First-principles data

1. Ho2W2C3 [C2/m]: r²SCAN shear modulus 121 GPa, Young's modulus 297 GPa